First-principles data

At the r2SCAN+rVV10 level, CoNiSi$_2$ (space group Pmc2$_1$, No. 26) (remark: doubtful: it includes the strain energy of another functional's geometry) shows a formation energy of -0.48 eV/atom.

According to rev-vdW-DF2, ZrPd$_2$Si$_2$ (space group Cmc2$_1$, No. 36) (remark: doubtful: it includes the strain energy of another functional's geometry) has a formation energy of -0.73 eV/atom.

According to GGA-PBEsol, Ca$_2$RhIn$_3$ (space group P6$_3$/mmc, No. 194) has a formation energy of -0.50 eV/atom.

At the TM level, YTaN$_2$O (space group Pnma, No. 62) (remark: doubtful: it includes the strain energy of another functional's geometry) shows a formation energy of -2.02 eV/atom.

At the GGA-PBEsol level, TaW$_3$B$_4$ (space group Cm, No. 8) shows a formation energy of -0.54 eV/atom.

At the MACE-MPA-0 (machine-learned potential) level, a 2D sheet of TiSn$_2$S$_6$ (space group R-3, No. 148) (layer count 1) (remark: doubtful: it includes the strain energy of another functional's geometry) shows a formation energy of -0.59 eV/atom.

At the GGA-PBEsol level, Cu3NiTe3Se (space group R3m) shows a formation energy of -0.05 eV/atom.

According to OFR2, MgSc$_7$Rh$_2$Ag$_6$ (space group I4mm, No. 107) (remark: doubtful: it includes the strain energy of another functional's geometry) has a formation energy of -0.42 eV/atom.

At the RPA@r2SCAN level, TiAg$_4$Al (space group Cmmm, No. 65) shows a formation energy of -0.03 eV/atom.

According to WC, WNiGe (space group Pnma, No. 62) (remark: doubtful: it includes the strain energy of another functional's geometry) has a formation energy of -0.04 eV/atom.

At the BEEF-vdW level, BaNi$_2$Ge (space group P6$_3$/mmc, No. 194) (remark: doubtful: it includes the strain energy of another functional's geometry) shows a formation energy of -0.37 eV/atom.

At the PET-OMat-S (machine-learned potential) level, damiaoite (PtIn$_2$) shows a formation energy of -0.49 eV/atom.

At the optB88-vdW level, W$_6$Se$_3$S (space group Amm2, No. 38) (remark: doubtful: it includes the strain energy of another functional's geometry) shows a formation energy of 0.12 eV/atom.

At the r²SCAN level, NaScS$_2$ (space group R-3m, No. 166) shows a formation energy of -2.05 eV/atom.

According to GGA-PBEsol, K$_4$Bi$_3$SbS$_4$Se$_4$ (space group Cm, No. 8) has a formation energy of -0.78 eV/atom.

At the r2SCAN+D3(BJ) level, Zr5Ru (space group P4/mmm) shows a formation energy of -0.21 eV/atom.

At the HSE level, SrCo$_2$Sb$_2$ (space group I4/mmm, No. 139) (remark: doubtful: it includes the strain energy of another functional's geometry) shows a formation energy of -0.40 eV/atom.

According to GGA-PBEsol, Y$_3$ScIn$_4$ (space group P4/mmm, No. 123) has a formation energy of -0.54 eV/atom.

According to r2SCAN+rVV10, BaY$_2$O$_2$ (space group I4/mmm, No. 139) has a formation energy of -2.54 eV/atom.

At the HSE level, MgNbZn2 (space group P4/mmm) (remark: doubtful: it includes the strain energy of another functional's geometry) shows a formation energy of -0.07 eV/atom.

At the TM level, ScAg$_2$O$_4$ (space group I4$_1$/a, No. 88) (remark: doubtful: it includes the strain energy of another functional's geometry) shows a formation energy of -1.33 eV/atom.

According to WC, stannite Cu$_2$HgGeS$_4$ has a formation energy of -0.35 eV/atom.

At the GGA-PBEsol level, Sc$_6$MnAs$_2$ (space group P-62m, No. 189) shows a formation energy of -0.73 eV/atom.

According to HSE, SnSi5C2 (space group Pmm2) (remark: doubtful: it includes the strain energy of another functional's geometry) has a formation energy of 0.57 eV/atom.

According to PET-OMAD-S (machine-learned potential), Au$_2$Ag (space group Cmcm, No. 63) has a formation energy of -0.04 eV/atom.

According to GGA-PBEsol, Cu$_2$CdO$_4$ (space group Fd-3m, No. 227) has a formation energy of -0.59 eV/atom.

According to HSE, Ga$_6$As$_4$PSb (space group P1, No. 1) has a formation energy of -0.27 eV/atom.

At the PET-OMat-S (machine-learned potential) level, MgAgBi (space group F-43m, No. 216) shows a formation energy of -0.11 eV/atom.

According to HSE, Pd5Sn (space group Cmme) (remark: doubtful: it includes the strain energy of another functional's geometry) has a formation energy of -0.50 eV/atom.

According to GGA-PBEsol, PtAgCu2 (space group I4/mmm) has a formation energy of -0.04 eV/atom.

According to PBEsol+D3(BJ), K$_2$SBr$_3$Cl$_3$ (space group Fmm2, No. 42) has a formation energy of -1.36 eV/atom.

According to r²SCAN, GaAl3N2P2 (space group Cm) has a formation energy of -0.74 eV/atom.